formula & symmetry & functional & formation energy from the elements [eV/atom] \\
\hline
CK2N2 & C2/m & r2SCAN+rVV10 & -0.6 \\
Bi2MgO6 & P-31m & HSE06 & -1.1 \\